Computed values

Q: What does transition-state theory on HSE06-D3(BJ)//r²SCAN+rVV10 give for the reaction [C4H11O2Si]* + Ru(tmm)(CO)3 → [C4H11O2Si]Ru(tmm)(CO)2* + CO (Ru(tmm)(CO)3 = tricarbonyl(trimethylenemethane)ruthenium) at a full inhibitor layer of butyltrihydroxysilane (bound by Si(nBu)(OH)3 + H* → SiC4H11O2* + H2O; 2.8 per nm²) on amorphous SiO2 with 4.1 OH/nm² (1.45 nm² cell, gas at 10 Pa) (remark: not checked against measurements; an unconfirmed saddle; one patch of a glass that a learned potential made; the slab has a lower form; with estimated vibrations)?
A: The Arrhenius activation energy of the reaction from the adsorbed state (250 °C) is 1.68 eV, the log10 of the rate constant of the reaction from the adsorbed state in s⁻¹ (250 °C) is -4.2, the log10 of the reverse rate constant in s⁻¹ (250 °C) is 8.9 and the log10 of the reaction probability per collision (250 °C) is -16.4.